We ran MACE-MPA-0 (machine-learned potential) on IrPTe (Pmn21) and found that its shear modulus (VRH average) is 69.62 GPa, its isotropic Young's modulus in the Voigt–Reuss–Hill (VRH) scheme is 179.4 GPa, its ν (Hill average) is 0.289, its longitudinal acoustic velocity (polycrystalline average) is 4.876 km/s, its polycrystalline shear wave velocity is 2.657 km/s and its Debye temperature from elastic wave velocities is 326.8 K.